Crystal & Symmetry & Method & Formation energy per atom [eV per atom] \\
\hline
CuMg$_2$InS$_4$ & Pmn2$_1$ & DFT-r2SCAN & -1.1 \\